Computed values

r²SCAN+rVV10 run on substrate-free ZrO2 film 8 cation layers thick, cut parallel to the (110) plane of the tetragonal P42/nmc crystal, indexed on a 3.6 × 3.6 × 5.2 Å cell, bare (remark: not checked against measurements; it may have no barrier to the lower form; only metastable) finished: average Bader charge on the cations of cation plane 1, counting inwards from the surface (mean of the two sides) = 2.61 e, average Bader charge on the cations of cation plane 2, counting inwards from the surface (mean of the two sides) = 2.68 e, average Bader charge on the cations of cation plane 3, counting inwards from the surface (mean of the two sides) = 2.68 e, average Bader charge on the cations of cation plane 4, counting inwards from the surface (mean of the two sides) = 2.68 e
RPBE run on Co in P63/mmc, N trapped at a vacancy, ferromagnetic, N next to 5 Co, including the vacancy's formation, N taken from N2 gas (remark: not checked against measurements) finished: E_sol (no ZPE) = 2.20 eV, E_sol (with ZPE) = 2.23 eV